DFT results

Compound; Symmetry; Case; Method; Result
Al4 Co3 Ni1; No. 156; -; DFT-LDA; magnetization M 0.45 μ_B/atom
chalcopyrite CuTlTe₂; -; applied [100]–[001] shear of +1.12%; MACE-MPA-0 (machine-learned potential); "strain energy per atom 0.197 meV per atom; τ_shear 0.174 GPa"